Calculated properties

* NbMo11Al4 [I-42m], neutral Mo vacancy (site 3 of 3), 32-atom cell: HSE12s average DOS within approximately ±0.4 eV of the Fermi level 0.424 states/eV per atom
* SrPtGa6 [P4/mmm], neutral Pt-on-Ga antisite (5-fold site), 32-atom cell: PBEsol average DOS within approximately ±0.4 eV of the Fermi level 0.333 states/eV per atom
* V$_{3}$CrAl$_{5}$ [#44]: r2SCAN (remark: doubtful) polycrystalline Poisson's ratio ν (Hill average) 0.201, polycrystalline longitudinal elastic wave velocity v$_{l}$ 7.046 km/s, transverse elastic wave velocity in the polycrystal 4.311 km/s, Θ$_{D}$ (elastic) 576.9 K
* K4MgCdSn2 [P-6m2], (11-20) surface, 10.4 Å film: HSE12s computed bandgap energy 0.4 eV
* CrTi$_{2}$NbN$_{4}$ [#160], neutral N interstitial (N$_\text{i}$), cell size N$_{atoms}$ = 32: PBEsol+DMFT largest local d moment surviving at long times in the paramagnet 2.490 μB, max. instantaneous d moment 2.820 μB
* ScBiSe$_{3}$ [#11], (010)-oriented surface, thickness t = 7.9 Å: BEEF-vdW ionisation energy 5.8 eV
* BaIrAlO$_{6}$ [#149], neutral Ba interstitial (Ba$_\text{i}$), cell size N$_{atoms}$ = 54: HSE06 computed largest gap near E$_{F}$ 0.204 eV, total magnetization of the cell 10 μB, highest spin magnetic moment among all atomic sites 0.707 μB
* ordered Ta$_{0.2}$Nb$_{0.8}$Mo [#123]: HSE06 computed bandgap energy 0.0 eV
* Ag$_{5}$RhCo$_{6}$Al$_{4}$ [#42]: PET-OMat-S (machine-learned potential) polycrystalline shear modulus in the Voigt-Reuss-Hill approximation 38.94 GPa, aggregate Young's modulus Y (VRH) 106.0 GPa, maximum zone-centre vibrational frequency of the computational cell 316.0 cm-1, polycrystalline Poisson's ratio ν (Hill average) 0.361, polycrystalline longitudinal elastic wave velocity v$_{l}$ 4.678 km/s, transverse elastic wave velocity in the polycrystal 2.179 km/s
* AuCu [#141], (101)-oriented surface, thickness t = 10.3 Å: EAM (force field) γ$_{surf}$ 1.8 J m⁻²
* ordered Ta$_{0.5}$Nb$_{0.5}$W$_{3}$ [#123], neutral antisite Ta on the Nb sublattice (TaNb), supercell size: 32 atoms, reference: pure elements: r2SCAN+rVV10 defect formation enthalpy ΔH$_{f}$ -0.1 eV
* SrCaGaSi [#38], substitutional Na on the Ca site (NaCa), 1/7 substitution: r2SCAN average DOS within approximately ±0.4 eV of the Fermi level 0.364 states/eV per atom
* ordered TiIn$_{0.8}$Ga$_{0.2}$ [#123], (110)-oriented surface, thickness t = 4.1 Å: r2SCAN+D3(BJ)-ATM average DOS within approximately ±0.2 eV of the Fermi level 2.063 states/eV per atom
* CaCuPtGe2 [I-4m2], (100) surface, 6.3 Å film: HSE06 computed bandgap energy 0.0 eV
* RhNi$_{5}$In$_{3}$Sn$_{3}$ [#25], neutral Sn vacancy (VSn) (next to 3 In, 4 Ni and 2 Rh), cell size N$_{atoms}$ = 24: r2SCAN average nearest-neighbor outward relaxation at the defect site -0.037 Å, maximum host-atom displacement 0.382 Å
* PtPdAgB [#160]: PBEsol lowest ω$_{opt}$(Γ) (< 0 if imaginary) 71.19 cm-1
* Ti$_{2}$Cr$_{2}$C$_{3}$N [#166]: SevenNet-l3i5 (machine-learned potential) compression modulus 266 GPa
* LaFeSi2 [Cmcm], (100) surface, 10.3 Å film: optB88-vdW (remark: doubtful) work function 3.3 eV
* LaY$_{3}$Ag$_{2}$ [#123], (110)-oriented surface, thickness t = 5.1 Å: r2SCAN average DOS within approximately ±0.2 eV of the Fermi level 1.119 states/eV per atom
* BaPdCuSi [#160], (11$\bar{2}$0)-oriented surface, thickness t = 6.3 Å: PBEsol computed bandgap energy 0.0 eV
* AlSnO$_{3}$ [#162], substitutional Cd on the Al site (CdAl), 1/6 substitution: r2SCAN total magnetization of the cell 1 μB, highest spin magnetic moment among all atomic sites 0.133 μB
* Pd9Sn2Bi [P4/mmm], neutral Sn vacancy, 24-atom cell, from the pure elements: optB86b-vdW defect formation enthalpy ΔH$_{f}$ 3.5 eV
* PdNi3In6 [P3m1], (11-20) surface, 4.4 Å film: r2SCAN average nearest-neighbor distance 2.638 Å, slab thickness d between the centres of the outermost atoms 2.733 Å, minimum distance between any two atoms 2.581 Å
* Sc$_{8}$C$_{3}$O [#166]: HSE06 average DOS within approximately ±0.4 eV of the Fermi level 0.441 states/eV per atom